Computed values

At the DFT-HSE06 level, Ba2N2Te in C2/m, monoclinic shows a mean atomic volume of 27.9 Å3/atom.

According to r2SCAN+SOC, Pt2AuHg3 in P4/mmm (at 3 GPa) has a mean atomic volume of 17.7 Å3/atom.

According to DFT-PBEsol, NiIrCo2 in F222 (remark: doubtful: it relaxed to a cell whose proportions differ from the given one's by over 8%) has a mean atomic volume of 11.4 Å3/atom.

According to r2SCAN-L, tantalum monohydride in Cccm, orthorhombic has a mean atomic volume of 10.3 Å3/atom.

According to HISS, Sc3N2 in R-3m, rhombohedral has a mean atomic volume of 14.1 Å3/atom.

According to mBEEF, Au3Ti2Mg in P4/mmm, tetragonal has a mean atomic volume of 16.8 Å3/atom.

At the DFT-PBEsol level, Ag4ScY in C2/m, monoclinic (biaxially strained by +0.5% in the (010) plane) shows a mean atomic volume of 19.3 Å3/atom.

At the PET-MAD-S 1.6 (machine-learned potential) level, Mo2W2Si7Ge in I4mm, tetragonal shows a mean atomic volume of 13.5 Å3/atom.

At the PBE0-1/3 level, CsClF6 in R-3, rhombohedral shows a mean atomic volume of 18.0 Å3/atom.

According to HSEsol, Zn3AuSc4 in P4/mmm, tetragonal has a mean atomic volume of 18.3 Å3/atom.

At the SCAN+rVV10 level, Mo2WSe2Te4 in P3m1, trigonal (biaxially strained by +1% in the (0001) plane) shows a mean atomic volume of 24.7 Å3/atom.

At the HISS level, WSr2CO6 in P-1, triclinic shows a mean atomic volume of 11.8 Å3/atom.

According to DFT-PBEsol, CuLaSb in I41md, tetragonal has a mean atomic volume of 23.9 Å3/atom.

According to PET-MAD-S 1.6+D3(BJ) (machine-learned potential), Mg4Cl3FAt4 in I-42m, tetragonal has a mean atomic volume of 27.4 Å3/atom.

According to DFT-PBEsol, SrBaTe2 in P4/mmm, tetragonal (+2% strain applied along the [001] axis) has a mean atomic volume of 39.8 Å3/atom.

At the SevenNet-l3i5 (machine-learned potential) level, barium thiosilicate in P21/m, monoclinic shows a mean atomic volume of 28.4 Å3/atom.